Computed values

formula & space group & system & method & remark & surface energy γ [J/m²] \\
\hline
Hf4NO & P21/c & (001) surface, 14.0 Å film & DFT-PBEsol & - & 2.73 \\
Nb3B2 & P4/mbm & (101) face, 8.7 Å film & HISS & doubtful: it includes the strain energy of another functional's geometry & 3.82 \\
Pb2MgSSe2 & Imm2 & (010) face, 11.8 Å film & WC & doubtful: it includes the strain energy of another functional's geometry & 0.20 \\
NiHf4Ge4 & C2/m & (110) face, 6.9 Å film & DFT-HSE06 & doubtful: it includes the strain energy of another functional's geometry & 2.21 \\
Ga2Al2NP3 & R3m & (11-20) surface, 9.2 Å film & SevenNet-0+D3(BJ) (machine-learned potential) & - & 0.73 \\
Cu6Pt & R-3 & (10-11) face, 12.9 Å film & PET-OMAD-S (machine-learned potential) & - & 1.93 \\
Ag4SbSe4 & C2/m & (110) surface, 11.0 Å film & DFT (LDA) & doubtful: it includes the strain energy of another functional's geometry & 0.33 \\
Ag6CaSr2 & P6/mmm & (10-10) face, 21.2 Å film & DFT-r2SCAN & - & 0.77 \\
AlZnY2 & Fm-3m & (110) face, 7.5 Å film & HISS & doubtful: it includes the strain energy of another functional's geometry & 1.23 \\
Ni2Ba3O6 & I4/mmm & (101) face, 11.4 Å film & DFT-r2SCAN & - & 0.71 \\
NiVBaP2 & I-4m2 & (100) face, 5.8 Å film & DFT-HSE06 & doubtful: it includes the strain energy of another functional's geometry & 1.30 \\
Zn2MgO3 & Pmn2_1 & (100) face, 9.7 Å film & DFT (LDA) & doubtful: it includes the strain energy of another functional's geometry & 1.30 \\
In2Ti5Sb & I4/mmm & (100) face, 10.4 Å film & DFT-PBEsol & - & 1.53 \\
ordered PdIn0.5Al0.5 & P4/mmm & (110) face, 17.3 Å film & HISS & doubtful: it includes the strain energy of another functional's geometry & 1.22 \\
In2IrBa & Cmcm & (001) face, 12.1 Å film & HSE03+SOC & doubtful: it includes the strain energy of another functional's geometry & 0.76 \\
SnNi3 & I4/mmm & (100) face, 5.6 Å film & DFT (LDA) & doubtful: it includes the strain energy of another functional's geometry & 2.09 \\
Ni3Pd2PtFe4 & P4mm & (110) face, 7.4 Å film & DFT-PBEsol & - & 2.30 \\
ZnCuAuRh & F-43m & (110) face, 10.6 Å film & DFT (LDA) & doubtful: it includes the strain energy of another functional's geometry & 1.81 \\
ZrCa2O4 & Pbam & (100) face, 8.5 Å film & DFT-r2SCAN & - & 1.53 \\
In2Ag2Ba & P4/nmm & (100) face, 9.5 Å film & DFT-PBEsol & doubtful: the cells may differ in a second way, such as a distortion that only some of them made, so their differences needn't come from the stated change & 0.72 \\
Al2Y6N & Fm-3m & (111) face, 16.4 Å film & DFT-r2SCAN & - & 1.10 \\
PtRh & P4/nmm & (101) face, 10.2 Å film & DFT-HSE06 & doubtful: it includes the strain energy of another functional's geometry & 2.23 \\
RuTaO4 & I4_1md & (110) face, 9.6 Å film & DFT-HSE06 & doubtful: it includes the strain energy of another functional's geometry & 1.41 \\
Ni5PdFe4 & Pmmm & (110) face, 4.1 Å film & EAM (force field) & - & 1.54 \\
Ca6AuAg & I4/mmm & (100) surface, 13.0 Å film & DFT-PBEsol & - & 0.58 \\
Fe2BaSi2 & I4/mmm & (101) face, 7.6 Å film & PET-OMat-S (machine-learned potential) & - & 0.91 \\
InAlSe2 & C2/c & (001) surface, 17.2 Å film & DFT (LDA) & doubtful: it includes the strain energy of another functional's geometry & 0.53 \\
SrKSb & P6_3/mmc & (10-10) face, 10.0 Å film & SCAN+rVV10 & doubtful: it includes the strain energy of another functional's geometry & 0.98 \\
TiNbO4 & I41md & (110) surface, 4.7 Å film & DFT-HSE06 & doubtful: it includes the strain energy of another functional's geometry & 0.89 \\
TiCuGe & P6_3mc & (11-20) face, 6.1 Å film & DFT-HSE06 & doubtful: it includes the strain energy of another functional's geometry & 1.73 \\
InCu3O2 & Cmce & (110) surface, 9.2 Å film & DFT-r2SCAN & - & 0.60 \\
NiFe3Mn & R3m & (11-20) face, 6.1 Å film & HSE12s & doubtful: it includes the strain energy of another functional's geometry & 0.54 \\